Simulation summary

- ZrNiSi [P4/nmm], (001) surface, 19.0 Å film: DFT-r2SCAN density of states within about 0.2 eV of the Fermi level 0.523 states/eV per atom
- Ca4Au2Ge(10-11) surface [R-3m, No. 166], 12.9 Å film: optB88-vdW (remark: doubtful: it includes the strain energy of another functional's geometry) surface energy 1.0 J/m2